DFT results

ordered AuIn₀.₅Ga₁.₅ (space group P4̄m2) by DFT (r2SCAN) => wavelength of the dip in reflectivity 690 nm, reflectivity at the dip 60 %
Tl3CrS3 (space group P21/m) by r2SCAN+rVV10 => mean energy of the filled sulfur 3p states measured from the valence band edge -2.90 eV
Sc₉MgZr₂ (space group P4/mmm) by DFT (r2SCAN) => V/N 24.4 Å³ per atom
NaBaUN₃ (space group C2/c) by DFT (r2SCAN) => electron DOS effective mass 5.3 m₀, N_c at 300 K 3.1e+20 cm⁻³, E_CB2 − E_CB1 0.22 eV, effective mass of holes 2.3 m₀, valence-band density-of-states effective mass 2.4 m₀, N_v at 300 K 9.4e+19 cm⁻³
CaSb₂O₄ (space group C2/m) by r2SCAN+rVV10 => valence-band density-of-states effective mass 2.2 m₀, N_v at 300 K 8.2e+19 cm⁻³, energy separation ΔE to the next valence band 0.02 eV
Pt7Al3 (space group C2/m) by DFT (r2SCAN) => absorptive part of the interband relative permittivity at 0.5 eV 61, absorptive part of the interband relative permittivity at 0.75 eV 59, absorptive part of the interband relative permittivity at 1 eV 42, absorptive part of the interband relative permittivity at 1.25 eV 33, absorptive part of the interband relative permittivity at 1.5 eV 27, absorptive part of the interband relative permittivity at 2 eV 22
CsLi₇(P₂O₇)₂ (space group P1̄) by DFT (r2SCAN) => compression modulus 57 GPa
TaRuPd₂ (space group P4/mmm) by DFT (r2SCAN) => DOS at the Fermi level (SOC included) 0.78 per eV per atom
C₁₃H₁₀BrNO (space group P2₁) by r2SCAN+rVV10 shifted to the HSE06 gap => refractive index at 589 nm for light polarized at 14° to a 1.69, refractive index n along [010] at λ = 589 nm 1.96, refractive index at 589 nm at 20° to the c axis 2.49
YAgO (space group P4/nmm) by DFT (r2SCAN) => absorptive part of the interband relative permittivity at 0.5 eV 20, absorptive part of the interband relative permittivity at 0.75 eV 35, absorptive part of the interband relative permittivity at 1 eV 62, absorptive part of the interband relative permittivity at 1.25 eV 20, absorptive part of the interband relative permittivity at 1.5 eV 9.5, absorptive part of the interband relative permittivity at 2 eV 7.1
CaAl (space group I4/mmm) by DFT (r2SCAN) => intensity reflection coefficient at 450 nm 55 %, intensity reflection coefficient at 550 nm 61 %, intensity reflection coefficient at 633 nm 60 %, intensity reflection coefficient at 650 nm 60 %
Sc₆BSe₅ (space group C2/m) by DFT (r2SCAN) => minimum Sc–B interatomic distance 2.40 angstrom, minimum Sc–Se interatomic distance 2.70 angstrom
Y₂Ru₂Si₂C (space group C2/m) by DFT (r2SCAN) => intensity reflection coefficient at 450 nm 43 %, intensity reflection coefficient at 550 nm 46 %, intensity reflection coefficient at 633 nm 44 %, intensity reflection coefficient at 650 nm 44 %
Na5NpO6 (space group C2/m) by DFT (r2SCAN) => modulus of rigidity (G) 38.8 GPa, tensile modulus 95.8 GPa, Poisson's ratio (μ) 0.23, density ρ 4.83 g/cc, bulk modulus B 59.7 GPa, universal anisotropy index A^U 0.19
LiAm₂O₃ (space group Immm) by DFT (r2SCAN) => ω_p 1.23 eV, root-mean-square Fermi velocity 1.08 ×10⁵ m/s, electrical resistivity times electron MFP 39.1 ×10⁻¹⁶ Ω m², minimum plasma frequency 0.79 eV, largest principal plasma frequency 1.53 eV, best-axis ρλ 27.5 ×10⁻¹⁶ Ω m²
Ca₂LaBiN (space group P4/mmm) by r2SCAN+rVV10 => absorptive part of the interband relative permittivity at 0.5 eV 17, absorptive part of the interband relative permittivity at 0.75 eV 13, absorptive part of the interband relative permittivity at 1 eV 6.6, absorptive part of the interband relative permittivity at 1.25 eV 4.4, absorptive part of the interband relative permittivity at 1.5 eV 3.1, absorptive part of the interband relative permittivity at 2 eV 2.3
Cs₂Pr₂PaS₆ (space group C2/m) by hybrid DFT (HSE06) (remark: 4f levels left out) => calculated minimum direct band gap 1.82 eV
AgB₃O₅ (space group Pna2₁) by DFT (r2SCAN) => electric field gradient (EFG) V_zz at silver nuclei -5.39 ×10²¹ V/m², EFG asymmetry (Ag) 0.20
CaBi(AsO4)2 (space group I-4) by DFT (r2SCAN) => average Bader volume per Ca atom 11.1 Å^3, average Bader volume per Bi atom 14.9 Å^3, average Bader volume per As atom 7.0 Å^3, average Bader volume per O atom 13.0 Å^3
ThOI (space group R-3m) by r2SCAN+rVV10 => conduction-band effective mass parallel to the ab plane 1.7 m₀, electron effective mass along c 0.49 m₀
NbNi3Si2 (space group C2/m) by DFT (r2SCAN) => D(E_F) 0.66 per eV per atom
SrRhZn₂ (space group R3̄m) by DFT (r2SCAN) => real part of the dielectric constant at a wavelength of 633 nm -7.1, absorptive part ε_2 of the complex permittivity for 633 nm light 17
Na₂PtO₂ (space group Immm) by DFT (r2SCAN) => effective electron mass in the a direction 0.55 m₀, electron effective mass along c 1.2 m₀, electron effective mass along the b axis 2.6 m₀
CsCd₄As₃ (space group P4/mmm) by r2SCAN+rVV10 => hole effective mass in the ab plane 0.82 m₀, c-axis hole mass m_h,c 0.58 m₀
SiO₂ (space group Pna2₁) by DFT (r2SCAN) => minimum Si–O interatomic distance 1.61 angstrom
LiBa₃RhO₆ (space group C2/c) by hybrid DFT (HSE06) => calculated band-gap energy 1.39 eV
Ta₂MnRh₉ (space group P4/mmm) by DFT (r2SCAN) => net magnetic moment μ 0.27 μB per atom
Sc₃IrZn₈ (space group R3m) by DFT (r2SCAN) => ⟨ε_2^inter⟩ (800–2500 nm) 41
MnRh₄Al₅ (space group P4/mmm) by DFT (r2SCAN) => unscreened Drude ħω_p 4.01 eV, smallest principal Drude plasma energy ħω_p 3.79 eV, lowest-energy plasmon 19.73 eV, plasmonic quality factor −ε_1/ε_2 at 633 nm 0.07, solar absorptance α_s (opaque) 45 %, visible light transmission (VLT) through a 10 nm film 33 %
Li5VCl8 (space group Cmmm) by r2SCAN+U => minimum V–Cl interatomic distance 2.38 angstrom, minimum Li–Cl interatomic distance 2.48 angstrom
Ti₄NbAl₃ (space group P4/mmm) by DFT (r2SCAN) (remark: metallic, and in good metals electrons carry most of the heat) => K/G 2.73, longitudinal sound velocity v_L 6.41 km s⁻¹, transverse wave speed c_T 3.18 km s⁻¹, mean sound velocity v_m 3.57 km s⁻¹, Debye temperature 418 K, glass limit of κ_lat 1.1 W/mK
KNaNbCl₆ (space group P3̄1c) by r2SCAN+rVV10 => 3p orbital population per K atom (occupied states) 6.0, mean energy of the filled potassium 3p states measured from the valence band edge -13.50 eV, 4d orbital population per Nb atom (occupied states) 3.5, 3p orbital population per Cl atom (occupied states) 5.5, mean energy of the filled chlorine 3p states measured from the valence band edge -3.79 eV